Computed values

Compound & Symmetry & System & Method & Remark & Result \\
\hline
CH2C adsorbed on Ir(111) precovered with 3.9 N per nm² & - & 1.03 nm² cell & rev-vdW-DF2 & - & nearest surface Ir distance from adsorbate C 1.99 angstrom; length of the C–C bond in the adsorbed state 1.41 angstrom; carbon–hydrogen bond length in the adsorbate 1.09 angstrom \\
monoclinic HfO$_2$ & - & O-site S neighboring Hf-site Mg, charge -1, spin 1/2, on the O site with 3 Hf at a mean 2.08 Å, about C1 symmetry, nucleus: O with 2 Hf at 2.05 Å, 1 Mg at 2.21 Å and 1 S at 2.31 Å, 2.31 Å from the atom with the most spin & HSE06 hybrid DFT & this charge is never the stable one & atomic p spin population ρ$_p$ (PAW sphere) 0.290 electrons \\
AlAs & F$\bar{4}$3m, cubic & tensile loading in the [221] direction, uniaxial stress state & RPBE & - & true tensile stress at 1% strain 1.10 GPa; true tensile stress at 2.5% strain 2.69 GPa; true tensile stress at 5% strain 5.15 GPa; true tensile stress at 7.5% strain 7.31 GPa; true tensile stress at 10% strain 9.14 GPa; true tensile stress at 12.5% strain 10.6 GPa \\
clean β-Si$_3$N$_4$ (0001) surface after reconstruction & - & one impact of a neutral 5 eV O atom, normal impact, 0.1 Å off the highest Si site, straight-line path 0.10 Å from an Si 0.6 Å beneath the top and 1.66 Å from an N at the top, slab temperature 0 K, depth zero at the host's top atom, positive beneath and negative above it & r2SCAN molecular dynamics & the total energy wasn't well conserved; one trajectory, not a mean & lattice kinetic energy of the slab at time 54.3 fs 1.99 eV; lattice kinetic energy of the slab at time 71.3 fs 3.15 eV; lattice kinetic energy of the slab at time 102.8 fs 3.01 eV; lattice kinetic energy of the slab at time 124.3 fs 2.64 eV; lattice kinetic energy of the slab at time 186.3 fs 2.91 eV; lattice kinetic energy of the slab at time 228.4 fs 2.65 eV \\
a-InGaZnO (In:Ga:Zn = 2:1:3) & - & Zn atom (bonded to 4 O; 3.53 Å from the defect) at interstitial H (charge -1; as H on metal; nearest metals In at 1.9 Å, In at 2.0 Å, In at 3.0 Å, Zn at 3.5 Å and Zn at 3.6 Å) & LAK on r2SCAN geometries & such values missed their lab check; a learned potential made the glass; usually not the lowest form at this charge; includes a lasting rearrangement of the glass & ⁶⁷Zn NQCC (C_Q) 27.9 MHz \\
Ge(100)-(2×1), with one OH and one H on each dimer, and every OH on the same side of the row & - & N atom (in C4H13N2Si; bonded to 2 C and Si) of the adsorbed product of the step O-H* + SiH(NMe2)3 → O-SiH(NMe2)2* + HNMe2, coverage 0.78 per nm² & r2SCAN+rVV10 & the product may have lower forms & length of the N–C bond 1.45 angstrom; length of the N–Si bond 1.70 angstrom; height z (z = 0 at the top heavy atom of the adsorbate-free surface) 1.6 angstrom \\
zinc-blende AlSb & - & Al-site Ca & r2SCAN+rVV10 with HSE06 band edges & this method missed its lab check & q$_{min}$ (lowest stable charge state) -1 e \\
gaseous [AlF3]2 & - & name: aluminium trifluoride dimer & binary-encounter-Bethe (BEB) theory on G0W0 levels//ωB97X-D3(BJ) & not checked against measurements & electron energy E$_{max}$ at peak ionization cross section 114 eV \\